With transition-state theory on rev-vdW-DF2//r2SCAN+rVV10 (no better than guessing on published processes), we obtain for the initial uptake of dicarbonyl(cyclopentadienyl)(ethyl)ruthenium after the inhibitor (dimethylamino)trimethylsilane (100 Pa; a full layer wherever it stays) on pristine Cu(111) against a methylated amorphous SiO2 model of SiOCH bearing 2.8 Si-CH3 and 1.4 OH groups per nm² (p_precursor = 10 Pa) (remark: this method missed its lab check on sticking probabilities; first steps on ideal surfaces, not a film's selectivity; one patch of a glass that a learned potential made; the limits are for a further step that takes 1 s or no time; the slab may have a lower form; this approach missed its lab check on selectivity; uptake on Cu(111) may be too low) a lower limit of log10 of the uptake-rate ratio Cu(111)/SiOCH at 150 °C of 8.8, a lower limit of log10 of the uptake-rate ratio Cu(111)/SiOCH at 250 °C of 6.7, a lower limit of log10 of the uptake-rate ratio Cu(111)/SiOCH at 350 °C of 4.9, a log10(uptake rate on Cu(111) / uptake rate on SiOCH) at 150 °C, upper limit of 15.1, a log10(uptake rate on Cu(111) / uptake rate on SiOCH) at 250 °C, upper limit of 11.8 and a log10(uptake rate on Cu(111) / uptake rate on SiOCH) at 350 °C, upper limit of 9.8.